DFT results

tungsten disulfide [P6₃/mmc], 2H, uniaxial tensile stress along [21̄1̄0]; rev-vdW-DF2; true tensile stress at 1% strain 2.20 GPa; true tensile stress at 2.5% strain 5.19 GPa; true tensile stress at 5% strain 9.34 GPa; true tensile stress at 7.5% strain 12.7 GPa; true tensile stress at 10% strain 15.2 GPa; true tensile stress at 12.5% strain 17.1 GPa
vanadium disilicide [P6₂22], C40-type, [21̄1̄0] tensile loading, transverse and shear stresses relaxed; DFT-r2SCAN (remark: run without spin, though a magnetic state lies lower at the highest stress); true tensile stress at 1% strain 3.67 GPa; true tensile stress at 2.5% strain 8.65 GPa; true tensile stress at 5% strain 15.7 GPa; true tensile stress at 7.5% strain 21.3 GPa; true tensile stress at 10% strain 25.5 GPa; true tensile stress at 12.5% strain 28.5 GPa